Simulation summary

| Compound | Symmetry | Functional | Valence-band spin splitting [meV] | Spin-splitting coefficient αVB [eV Å] | Conduction-band spin splitting [meV] | Linear spin-splitting coefficient of the conduction band [eV Å] |
|---|---|---|---|---|---|---|
| C26H30N4S4 | #2 | r2SCAN with spin–orbit coupling | 0.00 | 0.00 | 0.00 | 0.00 |